Compound	Symmetry	Case	Theory	Computed smallest direct gap [eV]
HfZrS4	C2/m	sheet, 1 layer	HISS	2.476